Within r2SCAN meta-GGA, a neutral N vacancy in Ca15AgGe16N32 [I-4] is found to have a change of the net moment by a vacancy of 1 μB. PdAu2O4 [Fddd] was studied in HSEsol, where its volume equals 13.1 Å³ per atom. Within r2SCAN meta-GGA, the (101) surface of K3Na2Ag3Sn4O12 [C2/m] is found to have an ionization potential of 4.45 eV. Within r2SCAN meta-GGA, the (21-30) surface plane of Pt-Pb compound PtPb [P63/mmc, #194] is found to have a surface energy of 0.77 J/m².